DFT results

[r2SCAN meta-GGA] PdPt5 (space group Cmmm): permittivity at 633 nm (ε1) = -26, permittivity at 633 nm (ε2) = 17
[r2SCAN meta-GGA] orthorhombic Ni4Hf3Si4 (space group No. 71): formation energy = -0.9 eV per atom
[HSE06 hybrid DFT] rhombohedral Bi2AuAs (space group No. 166): calculated band gap = 0.0 eV
[r2SCAN+rVV10] monoclinic InMgRbAs2 (space group No. 12): mean Bader charge (Rb) = 0.79 e, mean Bader charge (Mg) = 1.60 e, mean Bader charge (In) = 0.68 e, mean Bader charge (As) = -1.54 e
[r2SCAN meta-GGA] hexagonal Ga2RuLa6 (space group No. 189): volume = 29 Å³ per atom
[r2SCAN+rVV10] rhombohedral InGeTe3 (space group No. 148): bulk modulus = 27 GPa
[r2SCAN meta-GGA] orthorhombic In4Pd4Ba3 (space group No. 71): electrons per atom (filled shells, In 5p) = 2.3, band centre from the Fermi level (filled shells, In 5p) = -2.35 eV
[r2SCAN meta-GGA] cubic RuMnVSi (space group No. 216): mean Bader basin volume (V) = 8.8 Å³, mean Bader basin volume (Mn) = 11.1 Å³, mean Bader basin volume (Ru) = 16.2 Å³, mean Bader basin volume (Si) = 11.7 Å³
[r2SCAN+U] tetragonal NbMnSr2O6 (space group No. 87): net magnetic moment = 0.0 μB per atom
[r2SCAN+U] trigonal VCrInF6 (space group No. 149): formation energy = -2.7 eV per atom
[r2SCAN meta-GGA] PdAgZn14 (space group P4/mmm): width of hyperbolic range = 0.00 eV, mean interband ε2 from 800 to 2500 nm = 50
[HSE06 hybrid DFT] monoclinic MoMnLaCaO6 (space group No. 7): sizes of the largest moments within atomic spheres (Mn) = 4.14 μB, sizes of the largest moments within atomic spheres (Mo) = 0.50 μB
[r2SCAN meta-GGA] cubic In2ScLa (space group No. 225): volume = 27 Å³ per atom
[r2SCAN+rVV10] orthorhombic C4H10N2O2 (space group No. 62): hole mass (along b) = 2.1 m_e, hole mass (along c) = 4.2 m_e
[r2SCAN+rVV10] C10H8BiCl3N2 (space group P-1): bulk over shear modulus = 2.30, longitudinal sound speed = 3.50 km/s, transverse sound speed = 1.83 km/s, mean sound speed = 2.05 km/s, Debye temperature = 260 K, minimum lattice thermal conductivity = 0.72 W/(m K)
[r2SCAN+rVV10] rhombohedral SnRbSb (space group No. 160): hole mass (in the ab plane) = 1.2 m_e, hole mass (along c) = 0.13 m_e